DFT results

CrLaSe3 (R-3) was studied in r²SCAN, where its net moment equals 0.0 μB per atom.
Cd3Fe4Ge (P4/mmm) (at the lattice parameters of Fe4Al3Ge) was studied in LDA, where its net moment equals 0.6 μB per atom.